Calculated properties

When InAlO3 in #161 is calculated with vdW-DF-cx (remark: doubtful: it includes the strain energy of another functional's geometry), the formation enthalpy is -2.42 eV/atom.

When NaYSeS in Cm is calculated with SevenNet-0 (machine-learned potential), the formation enthalpy is -1.79 eV/atom.

We ran r²SCAN+rVV10 on MgSn5O6 in Pmm2 (remark: doubtful: it includes the strain energy of another functional's geometry) and found that its formation enthalpy is -1.62 eV/atom.

When Sr2PbHfO6 in Fm-3m is calculated with WC (remark: doubtful: it includes the strain energy of another functional's geometry), the formation enthalpy is -2.54 eV/atom.

When Ti5Al in #189 is calculated with MACE-MPA-0 (machine-learned potential), the formation enthalpy is -0.16 eV/atom.

When NiCuAl2 in #8 is calculated with DFT (r2SCAN) (remark: doubtful: it includes the strain energy of another functional's geometry), the formation enthalpy is -0.40 eV/atom.

We ran PET-OMAD-S (machine-learned potential) on HfZr2N3 in #139 and found that its formation enthalpy is -1.97 eV/atom.

We ran MACE-MPA-0 (machine-learned potential) on Si7Ge in #215 and found that its formation enthalpy is 0.01 eV/atom.

When ZnIn2Te4 in I-4 is calculated with DFT (PBEsol), the formation enthalpy is -0.32 eV/atom.

We ran SCAN on Sb6STe8 in #12 (remark: doubtful: it includes the strain energy of another functional's geometry) and found that its formation enthalpy is -0.10 eV/atom.

We ran DFT (PBE) on Fe3NiAs8 in #10 and found that its formation enthalpy is -0.26 eV/atom.

When Tl2BiSbSe4 in C2/m is calculated with DFT (LDA) (remark: doubtful: it includes the strain energy of another functional's geometry), the formation enthalpy is -0.35 eV/atom.

We ran DFT (PBE) on In3Al2As2Sb3 in Imm2 and found that its formation enthalpy is -0.18 eV/atom.

When Ba3Pd6P3SbAs2 in #8 is calculated with DFT (PBEsol), the formation enthalpy is -0.78 eV/atom.

When Cu2GaInO4 in #164 is calculated with SevenNet-l3i5 (machine-learned potential), the formation enthalpy is -1.20 eV/atom.

When Sn2MoWO10 in #6 is calculated with DFT (r2SCAN), the formation enthalpy is -1.76 eV/atom.

When wakefieldite (YVO4) is calculated with DFT (r2SCAN), the formation enthalpy is -3.31 eV/atom.

When HfZr3Si4Se4 in I4mm is calculated with DFT (PBE) (remark: doubtful: it includes the strain energy of another functional's geometry), the formation enthalpy is -1.08 eV/atom.

We ran DFT (PBE) on rock-salt CaSe and found that its formation enthalpy is -2.03 eV/atom. In experiments on CaSe (Fm-3m), the formation enthalpy is -88 kcal/mol (298 K).

When HfZrGe2O8 in #119 is calculated with SevenNet-l3i5 (machine-learned potential), the formation enthalpy is -2.55 eV/atom.

When a 2D sheet of HfTaSe4 in #10 (1 monolayer) is calculated with DFT (LDA), the formation enthalpy is -0.98 eV/atom.

When Sr4Bi2O in #139 is calculated with DFT (PBE), the formation enthalpy is -1.49 eV/atom.

When Sc2TaNbO8 in #8 is calculated with RPBE (remark: doubtful: it includes the strain energy of another functional's geometry), the formation enthalpy is -2.98 eV/atom.

We ran DFT (LDA) on RuIr in #187 (remark: doubtful: it includes the strain energy of another functional's geometry) and found that its formation enthalpy is -0.01 eV/atom.

We ran PET-OMat-S (machine-learned potential) on CoAsP in #4 and found that its formation enthalpy is -0.39 eV/atom.

We ran r²SCAN+D4 on BiSbSeTe2 in #160 and found that its formation enthalpy is -0.27 eV/atom.

When a 2D sheet of Zr4TeS3Se4 is calculated with RPBE (remark: doubtful: it includes the strain energy of another functional's geometry), the formation enthalpy is -1.34 eV/atom.

When Te3Se5 in #221 is calculated with DFT (LDA) (remark: doubtful: it includes the strain energy of another functional's geometry), the formation enthalpy is 0.06 eV/atom.

We ran PET-OMat-S+D3(BJ) (machine-learned potential) on Mo2S3Te in #8 and found that its formation enthalpy is -0.82 eV/atom.

We ran PET-OMAD-S (machine-learned potential) on HfV3 in #65 and found that its formation enthalpy is 0.17 eV/atom.

When In2Ga4P3As3 in #8 is calculated with DFT (PBEsol), the formation enthalpy is -0.28 eV/atom.

We ran DFT (PBEsol) on Cs2LiGaH5F in #8 and found that its formation enthalpy is -0.69 eV/atom.